DFT results

At the RPBE level, Co substituting for Si at the coincidence interface of Si-terminated CoSi2(111) with N-terminated WC-type TaN(0001) (one antisite atom per 0.86 nm², matched at 7:12 surface cells, rotated by 10.9°, TaN strained by -2.2% and -2.2%) (remark: not checked against measurements; an idealized interface, with no sites tried inside the TaN; a lower structure may exist; the clean interface may be only metastable; the antisite atom relaxes over 1 Å off that site) shows a ΔE_seg for the lowest-energy segregation site, bulk CoSi2 substitutional reference (negative = attractive) of -0.54 eV.

At the scalar-relativistic LDA level, an isolated pair of neutral La and Os atoms (lowest electronic state found, relative to the separate atoms) (remark: not checked against measurements) shows an interatomic potential at 0.9 Å of 503.3 eV and an interatomic potential at 1 Å of 307.0 eV.

At the transition-state theory on PBEsol level, a lone W adatom on the Al-alloyed Ru(0001) surface, with Al in 25% of top-layer sites (remark: not checked against measurements; the added element's arrangement is assumed) shows an adatom hop rate per path along the easy diffusion direction at 25 °C of 1.9e-15 s⁻¹, an adatom hop rate per path along the easy diffusion direction at 100 °C of 5.7e-10 s⁻¹, an adatom hop rate per path along the easy diffusion direction at 250 °C of 0.00096 s⁻¹ and an adatom hop rate per path along the easy diffusion direction at 400 °C of 2.7 s⁻¹.

At the harmonic transition-state theory on RPBE//rev-vdW-DF2 level, the loss of one H atom from adsorbed Ti(NH3)Br3 to the N/Ti-terminated TiN(100) surface, leaving Ti(NH2)Br3* and H* shows a log10 of the forward rate constant in s⁻¹ at 200 °C of 7.0, a log10 of the forward rate constant in s⁻¹ at 300 °C of 7.9, a log10 of the forward rate constant in s⁻¹ at 400 °C of 8.5 and a log₁₀(k_−1/s⁻¹), reverse step, per site with θ = 1 for each reacting adsorbate, T = 300 °C of 2.7.